Q: What does DFT-HSE06 give for the point defect V_O (q = 0) (4-fold site) in trigonal BaSrAl₄O₈ (space group P3̄1m) (42-atom simulation cell)?
A: The computed maximum gap around the Fermi energy is 4.159 eV and the computed gap between the highest occupied and lowest unoccupied levels is 4.159 eV.

Q: What does DFT (LDA) give for ScAlCl6 (space group R3) (remark: doubtful: it includes the strain energy of another functional's geometry)?
A: The mixing enthalpy with respect to R3̄ ScCl₃ and R3̄ AlCl₃ is 10.96 meV/atom.